Computed values

Ta impurity at the fcc Rh Σ9 (114)[1-10] symmetric tilt GB (areal solute density 0.82 atoms/nm²) was studied in RPBE (remark: the same calculation in r2SCAN missed its lab check), where its segregation energy at the most stable site, relative to the most stable site in bulk Rh (negative = bound) equals -0.36 eV.